We ran HISS on an O vacancy with 2 N in place of 2 O beside it near the interface of amorphous HfO2 on amorphous SiO2 (0.3 Å into the amorphous HfO2 from interface 1) (remark: one site in one model; shallow levels aren't counted; involves a charge at which two N have bonded as N2 or its anion; the defect moves or rebonds away from this site; includes a wider rearrangement of the stack) and found that its lowest-formation-energy charge state with the Fermi level at the valence band edge of amorphous HfO2 is 6 e and its stable charge q with the Fermi energy at the amorphous HfO2 conduction-band edge is -2 e.